Computed values

Crystal; Theory; Remark; Result
PbI2 on Bi2Te2Se; HSE06 with a spin-orbit shift; -; "calculated band gap Eg of Bi2Te2Se 0.506 eV; calculated band gap Eg of PbI2 2.450 eV"
WSTe on PbI2; HSE06 with a spin-orbit shift; -; "calculated band gap Eg of PbI2 2.450 eV; calculated band gap Eg of WSTe 1.649 eV"
1L-ZrSe2/1L-BiITe; HSE06 with a spin-orbit shift; -; "calculated band gap Eg of BiITe 0.974 eV; calculated band gap Eg of ZrSe2 1.075 eV"
1L-BiI3/1L-BiClTe; HSE06 with a spin-orbit shift; -; "calculated band gap Eg of BiClTe 1.337 eV; calculated band gap Eg of BiI3 2.035 eV"
PbI2 on GeBi2Te4; HSE06 with a spin-orbit shift; -; "calculated band gap Eg of GeBi2Te4 0.532 eV; calculated band gap Eg of PbI2 2.450 eV"
ZnPS3 on PbI2; HSE06 with a spin-orbit shift; -; "calculated band gap Eg of PbI2 2.450 eV; calculated band gap Eg of ZnPS3 3.430 eV"
GeSe on PbI2; HSE06 with a spin-orbit shift; -; "calculated band gap Eg of PbI2 2.450 eV; calculated band gap Eg of GeSe 1.819 eV"
1L-PbFI/1L-HfSe2; HSE06 with a spin-orbit shift; -; "calculated band gap Eg of HfSe2 1.132 eV; calculated band gap Eg of PbFI 2.692 eV"
1L-PbFI/1L-BiClTe; HSE06 with a spin-orbit shift; -; "calculated band gap Eg of BiClTe 1.337 eV; calculated band gap Eg of PbFI 2.692 eV"
BiBrTe on BiOBr; HSE06 with a spin-orbit shift; -; "calculated band gap Eg of BiOBr 3.008 eV; calculated band gap Eg of BiBrTe 1.226 eV"
1L-BiBrTe/1L-BiTeBr; HSE06 with a spin-orbit shift; -; "calculated band gap Eg of BiTeBr 1.226 eV; calculated band gap Eg of BiBrTe 1.226 eV"
1L-BiTeI/1L-W0.25Mo0.75S2; HSE06 with a spin-orbit shift; -; "calculated band gap Eg of W0.25Mo0.75S2 2.064 eV; calculated band gap Eg of BiTeI 0.974 eV"
1L-MoSe2/1L-BiClTe; HSE06 with a spin-orbit shift; -; "calculated band gap Eg of BiClTe 1.337 eV; calculated band gap Eg of MoSe2 1.795 eV"
1L-HfSe2/1L-BiClTe; HSE06 with a spin-orbit shift; -; "calculated band gap Eg of BiClTe 1.337 eV; calculated band gap Eg of HfSe2 1.132 eV"
1L-PbBi2Te4/1L-BiClTe; HSE06 with a spin-orbit shift; -; "calculated band gap Eg of BiClTe 1.337 eV; calculated band gap Eg of PbBi2Te4 0.449 eV"
1L-TiNBr/1L-Bi2Te2Se; HSE06 with a spin-orbit shift; unreliable, as it has next to no gap; "calculated band gap Eg of Bi2Te2Se 0.506 eV; calculated band gap Eg of TiNBr 1.597 eV"
Bi2Te2Se on WSe2; HSE06 with a spin-orbit shift; -; "calculated band gap Eg of WSe2 1.720 eV; calculated band gap Eg of Bi2Te2Se 0.506 eV"
BiOBr on SnSe2; HSE06 with a spin-orbit shift; -; "calculated band gap Eg of SnSe2 1.452 eV; calculated band gap Eg of BiOBr 3.008 eV"
1L-BiITe/1L-MoSe2; HSE06 with a spin-orbit shift; -; "calculated band gap Eg of MoSe2 1.795 eV; calculated band gap Eg of BiITe 0.974 eV"
1L-GaSe/1L-BiTeBr; HSE06 with a spin-orbit shift; -; "calculated band gap Eg of BiTeBr 1.226 eV; calculated band gap Eg of GaSe 2.983 eV"
1L-SnSe2/1L-Bi2Te2S; HSE06 with a spin-orbit shift; -; "calculated band gap Eg of Bi2Te2S 0.576 eV; calculated band gap Eg of SnSe2 1.452 eV"
1L-SbI3/1L-GeBi2Te4; HSE06 with a spin-orbit shift; -; "calculated band gap Eg of GeBi2Te4 0.532 eV; calculated band gap Eg of SbI3 2.416 eV"
SnS2 on Bi2Se3; HSE06 with a spin-orbit shift; -; "calculated band gap Eg of Bi2Se3 0.792 eV; calculated band gap Eg of SnS2 2.457 eV"
1L-SnS/1L-BiI3; HSE06 with a spin-orbit shift; -; "calculated band gap Eg of BiI3 2.035 eV; calculated band gap Eg of SnS 2.126 eV"
1L-HfSe2/1L-PbI2; HSE06 with a spin-orbit shift; -; "calculated band gap Eg of PbI2 2.450 eV; calculated band gap Eg of HfSe2 1.132 eV"
1L-HfS2/1L-GeBi2Te4; HSE06 with a spin-orbit shift; -; "calculated band gap Eg of GeBi2Te4 0.532 eV; calculated band gap Eg of HfS2 2.007 eV"
1L-arsenene/1L-BiClTe; HSE06 with a spin-orbit shift; -; "calculated band gap Eg of BiClTe 1.337 eV; calculated band gap Eg of arsenene 2.117 eV"
1L-BiTeI/1L-HfNCl; HSE06 with a spin-orbit shift; -; "calculated band gap Eg of HfNCl 3.373 eV; calculated band gap Eg of BiTeI 0.974 eV"
BiOI on HfNI; HSE06 with a spin-orbit shift; unreliable, as it has next to no gap; "calculated band gap Eg of HfNI 1.367 eV; calculated band gap Eg of BiOI 1.938 eV"